Crystal & Symmetry & Case & Theory & Mean electron mass [electron masses] & experiment \\
\hline
zinc-blende BP & - & +2.4% (001) biaxial strain & GFN1-xTB (tight binding) & 0.55 & unstrained BP (zincblende, F-43m): electron mass 0.67 m_e (300 K) \\
LiO3Br & R3m & - & r²SCAN & 0.80 & - \\
cubic LiZnF$_3$ & Pm$\bar{3}$m & - & PBE & 0.51 & - \\
tetragonal CdPbF$_4$ & P4/mmm & - & GLLB-SC & 0.54 & - \\